Computed values

(101) surface of α-cristobalite SiO$_{2}$ with a single-silanol density of 4.9 nm⁻², etch step (*O)3Si(OCH3) + H2O(g) → (*O)3Si(OH) + CH3OH(g) (H2O replacing OCH3), 1.63 nm² slab model; HSE06-D3(BJ)//r2SCAN+rVV10; E$_{LUMO}$ of the reacted slab (E$_{vac}$ = 0, any gas product removed) -1.40 eV